Simulation summary

Task: estimate the DFT-PBE result for NiCu5 [P4/mmm, #123] (ε = +1% along [100], all other strain components zero).
Answer: calculated band gap 0.00 eV

Task: estimate the GW (G0W0@PBE) result for ZnSiN2 [P3m1] (+1.5% biaxial strain in the (0001) plane).
Answer: calculated smallest direct gap 1.345 eV